Q: What does PBEsol give for TaCr2 (space group Fd-3m)?
A: The density of states within about 0.2 eV of the Fermi level is 0.962 states/eV per atom.

Task: estimate the r2SCAN result for ZrMg (space group R-3m, #166).
Answer: density of states within about 0.2 eV of the Fermi level 0.551 states/eV per atom and mean Fermi velocity 4.471 10⁵ m/s

Q: What does PBE give for ScCuRbN2 (space group P-4m2, #115) ([100] axis strained uniaxially by +3%)?
A: The density of states within about 0.2 eV of the Fermi level is 0.524 states/eV per atom, the spin polarisation near the Fermi level is 10.67 %, the largest spin moment on one atom is 0.172 μB, the energy relative to the unstrained cell is 1.853 meV/atom and the uniaxial stress, positive in tension is 1.393 GPa.

Q: What does revPBE+D3(BJ) give for Ge2SiC (space group P-4m2, #115) (-1% (001) biaxial strain)?
A: The density of states within about 0.2 eV of the Fermi level is 0.047 states/eV per atom, the energy relative to the unstrained cell is 2.130 meV/atom and the mean in-plane stress, positive in tension is -2.134 GPa.